DFT results

B2 cobalt aluminide, ε_biax = -2% in the (001) plane by PET-OMat-S (machine-learned potential) → ΔE vs. the undeformed cell 7.091 meV per atom, average in-plane stress (σxx + σyy)/2 (tensile > 0) -4.868 GPa
zinc silicon nitride (R-3m, rhombohedral), ε_biax = -2% in the (0001) plane by SevenNet-l3i5 (machine-learned potential) → ΔE vs. the undeformed cell 16.03 meV per atom, average in-plane stress (σxx + σyy)/2 (tensile > 0) -15.11 GPa
KLaSn2O6 (P4/mmm, tetragonal), ε_biax = +0.5% in the (001) plane by GGA-PBE → ΔE vs. the undeformed cell 0.497 meV per atom, average in-plane stress (σxx + σyy)/2 (tensile > 0) 1.381 GPa
cubic BaZrO3 (Pm-3m), +1% biaxial strain in the (111) plane by GGA-PBE → ΔE vs. the undeformed cell 2.419 meV per atom, average in-plane stress (σxx + σyy)/2 (tensile > 0) 2.804 GPa
YRu2P2 (I4/mmm, tetragonal), -1% [001] uniaxial strain by PET-OMat-S (machine-learned potential) → ΔE vs. the undeformed cell 1.103 meV per atom, uniaxial stress (tension positive) -2.218 GPa
epsilon-Ag3Sn (Pmmn, orthorhombic), ε_biax = +0.75% in the (001) plane by PET-OMAD-S (machine-learned potential) → ΔE vs. the undeformed cell 0.537 meV per atom, average in-plane stress (σxx + σyy)/2 (tensile > 0) 0.536 GPa
GeSiO4 (Cmmm, orthorhombic), ε_biax = +3% in the (001) plane by GGA-PBEsol → ΔE vs. the undeformed cell 18.33 meV per atom, average in-plane stress (σxx + σyy)/2 (tensile > 0) 10.88 GPa
gallium(III) phosphide (R-3m, rhombohedral), ε_biax = -0.8% in the (10-10) plane by GFN1-xTB (tight binding) → ΔE vs. the undeformed cell 1.207 meV per atom, average in-plane stress (σxx + σyy)/2 (tensile > 0) -1.047 GPa
Cd5S3Se2 (R3m, rhombohedral), ε_biax = -1% in the (0001) plane by r²SCAN → ΔE vs. the undeformed cell 1.544 meV per atom, average in-plane stress (σxx + σyy)/2 (tensile > 0) -0.934 GPa
Ta3NbC4 (Pmmm, orthorhombic), +1.5% [001] uniaxial strain by GGA-PBE → ΔE vs. the undeformed cell 3.460 meV per atom, uniaxial stress (tension positive) 7.134 GPa
CdAl4O7 (C2/c), +2.4% uniaxial strain along [100] by r²SCAN → ΔE vs. the undeformed cell 2.732 meV per atom, uniaxial stress (tension positive) 3.131 GPa
PdAuSn8 (C222, orthorhombic), ε_biax = +2% in the (001) plane by r²SCAN (remark: doubtful) → ΔE vs. the undeformed cell 5.736 meV per atom
BaPbO3 (Imma), +0.5% uniaxial strain along [100] by PET-OMAD-S (machine-learned potential) → ΔE vs. the undeformed cell 0.162 meV per atom, uniaxial stress (tension positive) 0.664 GPa
Sr2TiSnO6 (I4/m, tetragonal), uniaxially strained by +3% along [001], zero transverse strain by SevenNet-l3i5 (machine-learned potential) → ΔE vs. the undeformed cell 9.274 meV per atom, uniaxial stress (tension positive) 7.230 GPa
W4Mo (C2/m, monoclinic), ε_biax = +1.6% in the (100) plane by PET-OMat-S (machine-learned potential) → ΔE vs. the undeformed cell 12.53 meV per atom, average in-plane stress (σxx + σyy)/2 (tensile > 0) 7.615 GPa
ZnRh2O4 (Fd-3m), +1% biaxial strain in the (001) plane by CHGNet 0.3.0 (machine-learned potential) → ΔE vs. the undeformed cell 0.886 meV per atom, average in-plane stress (σxx + σyy)/2 (tensile > 0) 1.244 GPa
TaW3 (Pm-3n), +2% biaxial strain in the (110) plane, other dimensions held by EAM (force field) → ΔE vs. the undeformed cell 25.77 meV per atom, average in-plane stress (σxx + σyy)/2 (tensile > 0) 11.87 GPa
SnGeSi2O8 (Pm, monoclinic), ε_biax = +2% in the (010) plane by rigid-ion Morse (force field) → ΔE vs. the undeformed cell 10.01 meV per atom, average in-plane stress (σxx + σyy)/2 (tensile > 0) 8.028 GPa
arsenic(V) oxide (Fdd2, orthorhombic), ε_biax = -2.4% in the (100) plane by MACE-MPA-0 (machine-learned potential) → ΔE vs. the undeformed cell 2.427 meV per atom, average in-plane stress (σxx + σyy)/2 (tensile > 0) -0.988 GPa
cubic perovskite CsCdF3 (Pm-3m), +2.4% uniaxial strain along [001] by PBE+D3 → ΔE vs. the undeformed cell 2.396 meV per atom, uniaxial stress (tension positive) 1.786 GPa
HgZnSe2 (P3m1, trigonal), ε_biax = -0.8% in the (10-10) plane by GGA-PBEsol → ΔE vs. the undeformed cell 0.926 meV per atom, average in-plane stress (σxx + σyy)/2 (tensile > 0) -0.677 GPa
hexagonal BTO, uniaxially strained by +2% along [0001], zero transverse strain by GGA-PBE (remark: doubtful) → ΔE vs. the undeformed cell 4.695 meV per atom
Ta2O5 (Cmmm), +1.5% uniaxial strain along [010] by SevenNet-0 (machine-learned potential) → ΔE vs. the undeformed cell 2.402 meV per atom, uniaxial stress (tension positive) 3.547 GPa
WMoO6 (P4mm), -2% biaxial strain in the (001) plane by MACE-MPA-0 (machine-learned potential) → ΔE vs. the undeformed cell 13.23 meV per atom, average in-plane stress (σxx + σyy)/2 (tensile > 0) -7.119 GPa